First-principles data

ZrO2 (P42/nmc), Ir on Zr's site by DD-RSH-CAM => distance from the Ir atom to its nearest neighbour, O (charge +7) 1.77 Å, displacement of the Ir atom from the lattice site (charge +7) 0.05 Å, distance from the Ir atom to its nearest neighbour, O (charge +6) 1.78 Å, displacement of the Ir atom from the lattice site (charge +6) 0.07 Å, distance from the Ir atom to its nearest neighbour, O (charge +2) 1.84 Å, displacement of the Ir atom from the lattice site (charge +2) 0.47 Å
B-Ta2O5 (C2/c, monoclinic), Ir incorporated on the Ta sublattice (IrTa) by r2SCAN => distance from the Ir atom to its nearest neighbour, O (charge +4) 1.79 Å, displacement of the Ir atom from the lattice site (charge +4) 0.16 Å, distance from the Ir atom to its nearest neighbour, O (charge +3) 1.82 Å, displacement of the Ir atom from the lattice site (charge +3) 0.15 Å, distance from the Ir atom to its nearest neighbour, O (charge +2) 1.82 Å, displacement of the Ir atom from the lattice site (charge +2) 0.14 Å
zircon (ZrSiO4), Ir incorporated on the Zr sublattice (IrZr) by r2SCAN => distance from the Ir atom to its nearest neighbour, O (charge +2) 1.97 Å, displacement of the Ir atom from the lattice site (charge +2) 0.23 Å, distance from the Ir atom to its nearest neighbour, O (charge +1) 2.02 Å, displacement of the Ir atom from the lattice site (charge +1) 0.22 Å, distance from the Ir atom to its nearest neighbour, O (charge 0) 2.00 Å, displacement of the Ir atom from the lattice site (charge 0) 0.46 Å
beta-Ga2O3 (C2/m, monoclinic), Ir incorporated on the Ga sublattice (IrGa), 4i Wyckoff site, 6 O neighbours, mean distance 2.00 Å by DD-RSH-CAM => distance from the Ir atom to its nearest neighbour, O (charge 0) 2.03 Å, displacement of the Ir atom from the lattice site (charge 0) 0.07 Å